Simulation summary

Task: estimate the WC result for an aluminum atom occupying a gallium lattice site (Al(Ga)) (site 1 of 3) in Lu₂CoGa₈ (space group P4/mmm, No. 123) (12.5% Al doping).
Answer: density of electronic states g(E) within roughly 0.4 eV on either side of the Fermi level 0.350 states/eV per atom

Q: What does PBE+D3(BJ) give for a sheet of δ-GaSe (space group P63mc) (4 layers)?
A: The cleavage energy is 0.3 J m-2.